First-principles data

triclinic RbSnSe₂S [P1̄, No. 2] by r2SCAN+rVV10 -> K/G 2.01, longitudinal acoustic velocity 2.80 km/s, S-wave velocity VS 1.53 km/s, mean sound velocity vm 1.71 km/s, θ_Debye 164 K, minimum lattice thermal conductivity 0.34 W/m-K